We ran r2SCAN on Ga at the Σ5 (310)[001] symmetric tilt grain boundary in fcc Ag (substituting on the most open Ag site, one solute atom per 1.07 nm²) (remark: this method missed its lab check) and found that its impurity segregation energy with respect to the substitutional position in bulk Ag (negative = attractive) is 0.18 eV.